[DFT (PBEsol)] Pt2CuIn [P4/mmm], +2% uniaxial strain along [100] (remark: doubtful): ⟨vF⟩ = 5.600 10⁵ m/s
[DFT (PBE)] HfZrTaSe6, sheet (remark: doubtful): average DOS within approximately ±0.2 eV of the Fermi level = 0.426 states/eV per atom
[GLLB-SC] ScBCO, sheet: electron effective mass = 0.68 m_e
[DFT (PBEsol)] ScGa2AlO6 [P4/mmm], at 3 GPa: calculated Eg = 0.00 eV